Simulation summary

1. Y3Au5 in P-62m, (10-10) surface, 18.9 Å film: r²SCAN+SOC average DOS within approximately ±0.2 eV of the Fermi level 0.629 states/eV per atom
2. HfPt7 in C2/m, neutral N interstitial, 32-atom cell, Pt-rich: PET-OMat-S (machine-learned potential) ΔE_f 2.37 eV
3. ScNi2Zn10 in P-1, triclinic, neutral missing zinc atom (site 5 of 6), supercell size: 26 atoms, reference: pure elements: AM05 (remark: doubtful: it includes the strain energy of another functional's geometry) ΔE_f 1.35 eV
4. SnGe11 in P1, triclinic, arsenic atom occupying a germanium lattice site (site 9 of 11), 1/33 substitution: PET-MAD-S 1.6 (machine-learned potential) ΔE_sub 0.43 eV